{"formula": "CdZnSSe", "sg": "No. 25", "xc": "SG4", "volume [Å³/atom]": 23.5}